{"formula": "H-elimination step cyclo[CH₂CH₂CH₂CH₂CH₂CH₂]* → cyclo[CH₂CH₂CH₂CH₂CH₂CH]* + H* on a Ti₅Si₃(0001) slab with Si/Ti termination", "xc": "harmonic transition-state theory on RPBE//rev-vdW-DF2", "remark": "the program warned about an electronic state", "log10 of the backward rate constant in s⁻¹ (300 °C, per site at unit coverages)": -4.1, "log10 of the reaction probability per collision from the gas (300 °C)": -12.2}
{"formula": "the reaction Mo(CH2CHCH2)Cp(CO)2* + O* → MoCp(CO)2* + CH2CH(CH2)O* on Mo(321)", "xc": "harmonic transition-state theory on rev-vdW-DF2", "remark": "this method missed its lab check on barriers; the path may rise further; the barrier may be far too high, as the path may not begin at the reactant's lowest pose; only an estimate, as no saddle converged", "log10 of the backward rate constant in s⁻¹ (300 °C, per site at unit coverages)": 2.4}
{"formula": "dissociation of adsorbed Si₃H₈ into SiH₃SiH₂SiH₂* and H* on Si-terminated CoSi₂(111) bearing 6.3 CH₂CHCH₂ per nm²", "case": "1.12 nm² surface supercell", "xc": "harmonic transition-state theory on rev-vdW-DF2", "remark": "this method missed its lab check on clean surfaces' barriers; the surface itself rearranges; the layer rearranges into a higher form than its reference, and a lower one may exist; an adsorbed state may be short-lived; the barrier may be too high, as the path starts above the reactants' lowest state; the search may have missed a lower arrangement of the layer; a lower path may have been missed; only an estimate, as no saddle converged", "log10 of the backward rate constant in s⁻¹ (300 °C, per site at unit coverages)": 10.6}
{"formula": "Mo(NH₃)(CO)₆* → Mo(CO)₆* + NH₃* on the Mo/N-terminated β-Mo₂N(001) surface", "xc": "harmonic transition-state theory on rev-vdW-DF2", "remark": "this method missed its lab check on barriers; the program warned about an electronic state; only an estimate, as no saddle converged", "log10 of the backward rate constant in s⁻¹ (300 °C, per site at unit coverages)": -8.8}
{"formula": "reaction Al(CH₃)₃* → Al(CH₃)₂* + CH₃* on the Al/Ir termination of IrAl(110) precovered by CH₂CHCH₂ at 2.9 per nm²", "case": "1.02 nm² surface supercell", "xc": "harmonic transition-state theory on RPBE//rev-vdW-DF2", "remark": "no saddle, as the path falls straight to the products", "log10 of the backward rate constant in s⁻¹ (300 °C, per site at unit coverages)": 4.3, "log10 of the reaction probability per collision from the gas (300 °C, if the layer doesn't block it)": -9.1}
{"formula": "elementary step *SiBr₃N(CH₃)₂ → *SiBr₂N(CH₃)₂ + *Br on tetragonal-phase MoSi₂(110) with mixed Mo/Si termination", "xc": "harmonic transition-state theory on optB88-vdW//rev-vdW-DF2", "remark": "the same calculation in rev-vdW-DF2 missed its lab check on barriers; further bonds break past the saddle", "log10 of the backward rate constant in s⁻¹ (300 °C, per site at unit coverages)": 5.6, "log10 of the reaction probability per collision from the gas (300 °C)": 0.0}
{"formula": "the reaction Ru(hfac)(CO)2* → Ru(CO)2* + hfac* on Ru(0001)", "case": "hfac: hexafluoroacetylacetonate", "xc": "harmonic transition-state theory on r2SCAN+rVV10//rev-vdW-DF2", "remark": "the same calculation in rev-vdW-DF2 missed its lab check on barriers; a ligand is bound by another atom than usual; the saddle has no imaginary mode on a rigid slab; the barrier may be too low, as DFT didn't follow the whole path", "log10 of the backward rate constant in s⁻¹ (300 °C, per site at unit coverages)": 7.1}
{"formula": "SiH₃CH₃* → CH₃* + SiH₃* on tetragonal WSi₂(112) (Si-terminated) with 14.5 Si/nm² preadsorbed", "case": "1.24 nm² surface supercell", "xc": "harmonic transition-state theory on rev-vdW-DF2", "remark": "this method missed its lab check on clean surfaces' barriers; the surface itself rearranges; an adsorbed state may be short-lived; the layer rearranges into a lower form than its reference; the search may have missed a lower arrangement of the layer", "log10 of the backward rate constant in s⁻¹ (300 °C, per site at unit coverages)": -15.9}
{"formula": "the reaction Cu(hfac)2* → Cu(hfac)* + hfac* on Al/Cu-terminated θ-CuAl2(101)", "case": "hfac: hexafluoroacetylacetonate", "xc": "harmonic transition-state theory on rev-vdW-DF2", "remark": "this method missed its lab check on barriers; the surface itself rearranges; the program warned about an electronic state; it probably has a faster way to split; no saddle was found on the path; further bonds break past the saddle", "log10 of the backward rate constant in s⁻¹ (300 °C, per site at unit coverages)": 1.5}
{"formula": "the reaction SiH2I2* → SiHI2* + H* on Si-terminated NbSi2(10-12)", "xc": "harmonic transition-state theory on RPBE//rev-vdW-DF2", "remark": "the barrier may be far too high, as the top wasn't joined to the reactant; it probably has a faster way to split; no saddle, as the path falls straight to the products; further bonds break past the saddle", "log10 of the backward rate constant in s⁻¹ (300 °C, per site at unit coverages)": 8.5, "log10 of the reaction probability per collision from the gas (300 °C)": -3.5}
{"formula": "the reaction SiF4* → SiF3* + F* on Ru/Si-terminated CsCl-type RuSi(110) precovered with 14.4 Si per nm²", "case": "0.97 nm² cell", "xc": "harmonic transition-state theory on rev-vdW-DF2", "remark": "this method missed its lab check on clean surfaces' barriers; the surface itself rearranges", "log10 of the backward rate constant in s⁻¹ (300 °C, per site at unit coverages)": 1.8}
{"formula": "dissociation of adsorbed SiH₂Cl₂ into SiH₂Cl* and Cl* on Si-terminated Mo₃Si(110) bearing 3.0 CO per nm²", "case": "1.35 nm² surface supercell", "xc": "harmonic transition-state theory on r2SCAN+rVV10//rev-vdW-DF2", "remark": "the same calculation in rev-vdW-DF2 missed its lab check on clean surfaces' barriers", "log10 of the backward rate constant in s⁻¹ (300 °C, per site at unit coverages)": 10.0, "log10 of the reaction probability per collision from the gas (300 °C, if the layer doesn't block it)": 0.0}
{"formula": "reaction Ni(dmap)2* → Ni(dmap)* + dmap* on Al-terminated NiAl(100)", "case": "dmap: 1-dimethylamino-2-propoxide", "xc": "harmonic transition-state theory on r2SCAN+rVV10//rev-vdW-DF2", "remark": "the same calculation in rev-vdW-DF2 missed its lab check on barriers", "log10 of the backward rate constant in s⁻¹ (300 °C, per site at unit coverages)": 4.0, "log10 of the reaction probability per collision from the gas (300 °C)": 0.0}
{"formula": "Rh(CH₂CHCH₂)(CO)₂* dissociation into Rh(CO)₂* and CH₂CHCH₂* on Rh(111)", "xc": "harmonic transition-state theory on rev-vdW-DF2", "remark": "this method missed its lab check on barriers; a ligand is bound by another atom than usual; DFT didn't follow the whole path", "log10 of the backward rate constant in s⁻¹ (300 °C, per site at unit coverages)": 6.9}
{"formula": "reaction Hf(cyclo[CCHCHCHCH])(CH3)2(Cp)* → Hf(CH3)2(Cp)* + cyclo[CCHCHCHCH]* on Si-terminated HfSi(210) (axes b < c < a)", "xc": "harmonic transition-state theory on rev-vdW-DF2", "remark": "this method missed its lab check on barriers", "log10 of the backward rate constant in s⁻¹ (300 °C, per site at unit coverages)": -1.3}
{"formula": "the reaction Ir(EtCp)(chd)* + O* → Ir(cyclo[CH2CHCHCHCHCH])(EtCp)* + OH* on Ir(111)", "case": "chd: 1,3-cyclohexadiene", "xc": "harmonic transition-state theory on RPBE//rev-vdW-DF2", "remark": "an adsorbate's ring lies on the surface, and has nearly left its metal", "log10 of the backward rate constant in s⁻¹ (300 °C, per site at unit coverages)": -3.7}